Simulation summary

As measured, Fe (Im-3m) has a density of 7870 kg/m³ (at STP) and a cohesive energy of 4.31 eV per atom (sublimation energy).
Q: What does r²SCAN+rVV10 give for bcc Fe (Im3̄m)?
A: The mass density is 7.98 g/cc, the formation energy with respect to competing phases is 0 meV/atom, the atomisation energy per atom is 4.93 eV atom⁻¹ and the density of states at the Fermi level is 0.72 per eV per atom.